First-principles data

Calculations on K$_2$HgSn in Cmcm with r2SCAN yield an energy offset between the first and second valence bands of 0.65 eV.